Simulation summary

We ran rev-vdW-DF2 on Ir(cyclo[C(CH2)CHCHCHCH])(cod) adsorbed on Ir(100) (cod: 1,5-cyclooctadiene) (remark: this method missed its lab check; an adsorbate's ring lies on the surface, and has nearly left its metal) and found that its E_form (ref. Ir(s), CH₄(g), H₂(g)) is 10.19 eV. We ran rev-vdW-DF2 on Rh(cod)Cp adsorbed on Rh(211) precovered with 7.9 NH per nm² (1.78 nm² cell, cod: 1,5-cyclooctadiene) (remark: this method missed its lab check on clean surfaces) and found that its formation energy (against Rh(cod)Cp(g)) is -1.02 eV. When NH₂NH adsorbed on Ru(0001) precovered with 2.0 tmm per nm² (1.02 nm² cell, tmm: trimethylenemethane) is calculated with r²SCAN+rVV10//rev-vdW-DF2 (remark: the same calculation in rev-vdW-DF2 missed its lab check on clean surfaces), the reaction energy of formation from gaseous NH₃ and gaseous H₂ is 0.29 eV and the change in adsorbate binding energy from the clean surface (positive = weakened, negative = strengthened) is 0.24 eV.